Computed values

r²SCAN run on Nb2O5 (Pbam), +1% uniaxial strain along [010] finished: static dielectric constant ε_0 = 19.7 [observed: unstrained Nb2O5 (amorphous): static permittivity 41.4 (ac value)]
GGA-PBE run on Ba3SeTe2 (P3m1), P3m1 order with 31% unlike pairs finished: direction-averaged hole mass m_h (harmonic mean) = 0.879 m0